Simulation summary

DFT (LDA) predicts that a nanosheet of ordered Sn0.5Ge0.5Sb2S4 has an electron effective mass of 0.15 m_0.
DFT-PBE predicts that WTiO5 (space group Cc) ((100) biaxial strain, ε_∥ = +2.4%, ε_⊥ = 0) (remark: doubtful) has an electron effective mass of 1.38 m_0.
DFT-PBE gives Ge2SiN4 (space group P21/m) (-3% biaxial strain in the (001) plane) an electron effective mass of 0.35 m_0.
mBJ predicts that Sn3N4 (space group P31c) has an electron effective mass of 0.18 m_0.
DFT-PBEsol predicts that zinc-blende GaP (space group F-43m) (at 3 GPa) has an electron effective mass of 0.31 m_0. In experiments on GaP (F-43m), the electron mass is 0.25 m_e (n-type, cyclotron mass, B along [100], pulsed-field cyclotron resonance).
DFT (r2SCAN) predicts that SnSiO3 (space group P2/c) has an electron effective mass of 0.37 m_0.
DFT-PBE predicts that ordered Cd0.25Hg0.25Zn0.5Te (space group Cm) (uniaxially strained by +1% along [010]) has an electron effective mass of 0.03 m_0.
DFT-PBE gives In4GeO8 (space group C2/m) an electron effective mass of 0.21 m_0.
PBE+D3(BJ) gives PtZrS4 (space group C2/m) an electron effective mass of 0.40 m_0.
DFT-PBEsol predicts that NaICl2 (space group R-3m) has an electron effective mass of 0.83 m_0.
revPBE predicts that AlGa2As3 (space group Imm2) (biaxial ε_∥ = +1%, (001) plane) has an electron effective mass of 0.06 m_0.
DFT-PBEsol predicts that WZrBi2O8 (space group C2) (biaxial ε_∥ = -2.4%, (010) plane) has an electron effective mass of 0.86 m_0.
DFT (r2SCAN) predicts that Nb2InCsO7 (space group P4/mmm) has an electron effective mass of 0.74 m_0.
DFT (LDA) predicts that Se (space group P3_121) has an electron effective mass of 0.09 m_0.
DFT-PBEsol gives rhombohedral double perovskite TaBiBa2O6 (biaxial ε_∥ = -2%, (0001) plane) an electron effective mass of 0.49 m_0.
DFT (LDA) gives ScSb3Te6 (space group R3m) (remark: doubtful: the gap is so narrow that the bands may be inverted) an electron effective mass of 0.61 m_0.